Simulation summary

| crystal | system | functional | remark | energy of the heaped or upright form less the flat-lying form [eV] |
|---|---|---|---|---|
| Ru_5 cluster on the clean MgO(100) surface | unreacted with the surface | rev-vdW-DF2 | the same calculation in r2SCAN+rVV10 missed its lab check; the flat form isn't level | -1.55 |
| adsorbed nickel cluster of 5 atoms on the clean W-terminated WC(0001) surface | unreacted with the surface | RPBE | the same calculation in r2SCAN+rVV10 missed its lab check | 1.43 |
| 4-atom indium nucleus on clean θ-TaN(0001) (Ta-terminated) | unreacted with the surface | PBEsol | the same calculation in r2SCAN+rVV10 missed its lab check; a larger cell may hold a lower, longer shape | 1.44 |
| Ir_5 cluster on the clean TiC(100) surface | unreacted with the surface | PBEsol | the same calculation in r2SCAN+rVV10 missed its lab check; a larger cell may hold a lower, longer shape; rests on an intact structure that is metastable against reacting with the surface | 0.37 |
| 3-atom Cu cluster on bare Si0.5Ge0.5(100), with buckled dimers (p(2×2)) | unreacted with the surface | r2SCAN+rVV10 | this method missed its lab check; may include a change of the surface itself; an atom lies within the surface | 0.10 |
| adsorbed copper cluster of 6 atoms on the clean Ti-terminated TiN(111) surface | unreacted with the surface | r2SCAN+rVV10 | this method missed its lab check; a larger cell may hold a lower, longer shape; the slab's magnetism may be an artefact | 1.13 |
| Ru_5 cluster on the clean AlN(10-10) surface | unreacted with the surface | rev-vdW-DF2 | the same calculation in r2SCAN+rVV10 missed its lab check; a larger cell may hold a lower, longer shape | 0.57 |
| Ti_5 cluster on the clean ZrN(100) surface | unreacted with the surface | RPBE | the same calculation in r2SCAN+rVV10 missed its lab check | -0.11 |
| a 3-atom Ir cluster on Cu(100) | unreacted with the surface | PBEsol | the same calculation in r2SCAN+rVV10 missed its lab check; rests on an intact structure that is metastable against reacting with the surface | 1.83 |
| Ni_4 cluster on 1L-MoSe2 | unreacted with the surface | rev-vdW-DF2 | the same calculation in r2SCAN+rVV10 missed its lab check; rests on an intact structure that is metastable against reacting with the surface | -0.53 |
| 5-atom Al cluster on α-SiO2(101) (cristobalite) with a surface F density of 4.9 nm⁻² | unreacted with the surface | rev-vdW-DF2 | the same calculation in r2SCAN+rVV10 missed its lab check; rests on an intact structure that is metastable against reacting with the surface; the flat form isn't level | 0.03 |
| Ru_2 cluster on 1L-MoS2 | unreacted with the surface | HSE06+D3(BJ)//r2SCAN+rVV10 | the same calculation in r2SCAN+rVV10 missed its lab check; a much lower form may have been missed; rests on an intact structure that is metastable against reacting with the surface; the program warned about an electronic state | 1.87 |